Simulation summary

Crystal	Space group	Method	Mixing enthalpy with respect to F-43m HfSiO4 and F-43m HfGeO4 [meV/atom]
Hf2SiGeO8	P-4m2	DFT-PBE	2.244